We ran HSE06 on AgCuAl6 [Fm-3m] (remark: doubtful) and found that its density of states within about 0.4 eV of the Fermi level is 0.348 states/eV per atom.

When substitutional Cd on the In site (CdIn) (next to 4 As) in In$_{4}$AlN$_{2}$As$_{3}$ [Cm, no. 8] (1/12 substitution) is calculated with GAM, the density of states within about 0.4 eV of the Fermi level is 0.165 states/eV per atom.

We ran r²SCAN+rVV10 on the (110) beta-lead dioxide surface [P4$_{2}$/mnm, no. 136] (film 14.1 angstroms in thickness) and found that its ionization energy is 7.8 eV.

When substitutional Pd on the Au site (PdAu) (8-fold site) in Ca$_{2}$Au$_{3}$Zn$_{4}$Sn [C222, no. 21] (1/9 substitution) is calculated with GAM (remark: doubtful: it includes the strain energy of another functional's geometry), the substitution energy is -0.6 eV.